Calculated properties

Within ωB97M-V//ωB97X-D3(BJ), the gas-phase dissociative electron attachment e⁻ + triazole → C2H2N3 (SMILES C1=NC=N[N]1) + H⁻ (parent molecule: 1,2,4-triazole) (remark: not checked against measurements) is found to have a thermochemical threshold energy at 0 K of 3.87 eV.
the reaction Ru(Me-amd)2(CO)2* → Ru(CH3NC(CH3)NCH2)(Me-amd)(CO)2* + H* on Ru(0001) precovered with 5.0 O per nm² (1.59 nm² cell, Me-amd: N,N'-dimethylacetamidinate) was studied in optB88-vdW//rev-vdW-DF2 (remark: the same calculation in rev-vdW-DF2 missed its lab check on clean surfaces' barriers), where its activation barrier from the adsorbed reactant equals 0.85 eV, its energy of the transition state relative to the gas-phase reactant equals -2.07 eV and its energy of the transition state less that on the clean surface, both relative to the gas equals 0.68 eV.
SiF2I* → SiF2* + I* on the Si-terminated NbSi2(10-12) surface was studied in rev-vdW-DF2, where its Si-I distance in the transition state (breaking bond) equals 3.67 Å, its magnitude of the transition state's imaginary frequency (rigid slab) equals 17 cm-1, its net Bader charge on the adsorbate in the transition state equals -0.52 e and its zero-point correction to the forward barrier equals -0.01 eV.
Within r2SCAN+rVV10, the reaction [CHO2]* + MoCl5 → Cl* + [CHO2]MoCl4* at a full inhibitor layer of HCOOH (bound by HCOOH + OH* → CHO2* + H2O; 4.5 per nm²), less one molecule per cell, on non-crystalline Al2O3 with 7.2 surface OH groups per square nanometer (A = 1.11 nm² per cell) (remark: one patch of a glass that a learned potential made; the slab has a lower form) is found to have a Bader charge of the reacting Al atom at the transition state of 2.59 e, a Bader charge of the reacting O atom at the transition state of -1.32 e, a Bader charge of the reacting Mo atom at the transition state of 2.12 e and a Bader charge of the reacting Cl atom at the transition state of -0.83 e.